Computed values

Q: What does r²SCAN give for SrMgAgGe2 (I-4m2)?
A: The Sr-site V_zz is 1.88 ×10²¹ V/m², the Sr quadrupolar asymmetry parameter η_Q is 0.00, the Sr quadrupolar coupling constant C_Q (absolute value) is 13.8 MHz, the position of the highest-frequency peak in the strontium NQR spectrum is 2.31 MHz, the Mg-site V_zz is -0.83 ×10²¹ V/m² and the Mg quadrupolar asymmetry parameter η_Q is 0.00.

Task: estimate the r²SCAN result for Zr2Co3Sn (P63/mmc).
Answer: dip position in the reflection spectrum 620 nm and reflectivity at the bottom of the spectral dip 53 %

Q: What does r²SCAN give for Rh3B2 (Fdd2)?
A: The mean atomic volume is 11.6 Å³/atom.

Task: estimate the r²SCAN+rVV10 result for KTl2RuCl6 (Pmmn).
Answer: number of 3p electrons per potassium atom in filled states 6.0, mean energy of the filled potassium 3p states measured from the valence band edge -13.26 eV, number of 6s electrons per thallium atom in filled states 1.9, mean energy of the filled thallium 6s states measured from the valence band edge -4.24 eV, number of 6p electrons per thallium atom in filled states 0.7 and number of 4d electrons per ruthenium atom in filled states 6.5

Q: What does r²SCAN+rVV10 give for Fr2CuI5 (Fmmm)?
A: The mean atomic volume is 46.4 Å³/atom.

Task: estimate the r²SCAN result for La2Ru3B5 (C2).
Answer: absorption cross section per unit volume of a small sphere in water from 400 to 700 nm 12 μm²/μm³ and absorption cross section per unit volume of a small sphere in water from 700 to 1350 nm 4.4 μm²/μm³

Q: What does r²SCAN give for RhPtIn4 (P4/mmm)?
A: The ρλ product along the least favorable axis is 10.9 ×10⁻¹⁶ Ω m².

Q: What does r²SCAN+rVV10 give for MnC6O2N6H8 (C2/m)?
A: The theoretical bandgap energy is 3.14 eV.

Q: What does r²SCAN give for V2Mo6Cr (P-3m1)?
A: The energy width ΔE of the hyperbolic window is 0.00 eV and the mean imaginary dielectric constant ε₂ due to interband transitions at wavelengths of 800 to 2500 nm is 46.

Task: estimate the r²SCAN+rVV10 result for Na3Ac2PuSe6 (C2/m).
Answer: Pu magnetic moment 4.84 μB

Q: What does r²SCAN give for Hf3Pd12Ga (P4/mmm)?
A: The ε_2^inter(0.5 eV) is 21, the ε_2^inter(0.75 eV) is 20, the ε_2^inter(1 eV) is 14, the ε_2^inter(1.25 eV) is 16, the ε_2^inter(1.5 eV) is 23 and the ε_2^inter(2 eV) is 31.

Task: estimate the r²SCAN result for V3Co3Ga2 (Pn-3m).
Answer: CIELAB lightness L* 84, redness (a*) -1, yellowness (b*) 5 and chroma C* 5

Task: estimate the r²SCAN+rVV10 result for La3Sb2Te (P-3m1).
Answer: ε_2^inter(0.5 eV) 0.67, ε_2^inter(0.75 eV) 0.20, ε_2^inter(1 eV) 0.12, ε_2^inter(1.25 eV) 0.15, ε_2^inter(1.5 eV) 2.2 and ε_2^inter(2 eV) 7.0

Task: estimate the r²SCAN result for BiAmV2O8 (I-4m2).
Answer: number of 5f electrons per americium atom in filled states 6.1, mean energy of the filled americium 5f states measured from the valence band edge -0.60 eV, number of 3d electrons per vanadium atom in filled states 2.9, mean energy of the filled vanadium 3d states measured from the valence band edge -4.91 eV, number of 2p electrons per oxygen atom in filled states 4.8 and mean energy of the filled oxygen 2p states measured from the valence band edge -3.95 eV

Q: What does HSE06 give for RbVOF3 (Pbam)?
A: The theoretical bandgap energy is 4.38 eV.

Task: estimate the r²SCAN+U result for Na2U2O5F2 (I4/mmm).
Answer: mean Bader basin volume V_Bader of Na 9.2 Å^3, mean Bader basin volume V_Bader of U 16.0 Å^3, mean Bader basin volume V_Bader of O 17.7 Å^3 and mean Bader basin volume V_Bader of F 18.8 Å^3

Q: What does r²SCAN give for Na2TcH9 (P-62m)?
A: The ΔE_f is -0.23 eV atom⁻¹.

Task: estimate the r²SCAN result for SrCeNi2P2 (P-3m1).
Answer: mean atomic volume 18.8 Å³/atom

Q: What does r²SCAN give for HfAgAu (P4/mmm)?
A: The ΔE_f is -0.31 eV atom⁻¹.

Task: estimate the r²SCAN+rVV10 result for Cs2TlAcCl6 (P21/c).
Answer: E above hull 64 meV atom⁻¹, cohesive energy of the solid 3.88 eV atom⁻¹, calculated density 4.02 g cm⁻³ and formation energy E_f calculated with spin–orbit coupling (SOC) -2.303 eV atom⁻¹

Q: What does r²SCAN give for Y2Sc5 (C2/m)?
A: The elastic modulus c46 is 1.0 GPa.

Task: estimate the r²SCAN result for SrNi4P3 (P4/mmm).
Answer: N_4d(E_F) of Sr in states/(eV·Sr atom) 0.21, N_3d(E_F) of Ni in states/(eV·Ni atom) 0.69 and N_3p(E_F) of P in states/(eV·P atom) 0.46

Task: estimate the r²SCAN result for Zr2FeIn (P4/mmm).
Answer: number of 4d electrons per zirconium atom in filled states 3.1, DOS-weighted average of E − E_F over occupied Zr 4d states -2.05 eV, number of 3d electrons per iron atom in filled states 6.8, DOS-weighted average of E − E_F over occupied Fe 3d states -2.02 eV, number of 5s electrons per indium atom in filled states 1.1 and DOS-weighted average of E − E_F over occupied In 5s states -6.24 eV

Task: estimate the r²SCAN result for Y4GaSe3 (Pm-3m).
Answer: number of 4d electrons per yttrium atom in filled states 2.1, number of 4s electrons per gallium atom in filled states 1.2, DOS-weighted average of E − E_F over occupied Ga 4s states -6.16 eV, number of 4p electrons per gallium atom in filled states 2.5, DOS-weighted average of E − E_F over occupied Ga 4p states -1.30 eV and number of 4p electrons per selenium atom in filled states 4.6